At the AM05 level, La4 O4 Se3 (space group No. 38) (ε_biax = -2.4% in the (010) plane) shows a mean in-plane stress, positive in tension of -3.797 GPa. According to HSE06, Al1 In2 Mg1 (space group No. 119) (ε_biax = +3% in the (001) plane) has a mean in-plane stress, positive in tension of 2.655 GPa. According to r2SCAN, Ba2 Rh2 Zn1 (space group No. 166) ((0001) biaxial strain, ε∥ = -2.4%, ε⊥ = 0) has a mean in-plane stress, positive in tension of -3.578 GPa. At the PBEsol level, Ag4 Ba3 Se6 Sr1 (space group No. 8) ((100) biaxial strain, ε∥ = -1.5%, ε⊥ = 0) shows a mean in-plane stress, positive in tension of -1.870 GPa. At the r2SCAN level, alpha-Sr2VO4 (space group I4/mmm) (+3% biaxial strain in the (001) plane) (remark: doubtful) shows a mean in-plane stress, positive in tension of 5.061 GPa. According to PBEsol, eta-Mn3N2 (space group I4/mmm) (+3% biaxial strain in the (001) plane) (remark: doubtful: two programs disagree under PBEsol) has a mean in-plane stress, positive in tension of 10.23 GPa. According to PBEsol, Cd1 Pb3 Te4 (space group No. 47) (ε_biax = -2% in the (001) plane) has a mean in-plane stress, positive in tension of -1.876 GPa. According to LDA, As2 O1 S1 Se1 (space group No. 1) (ε_biax = -2.4% in the (010) plane) (remark: doubtful: it relaxed to a cell whose proportions differ from the given one's by over 8%) has a mean in-plane stress, positive in tension of -0.783 GPa.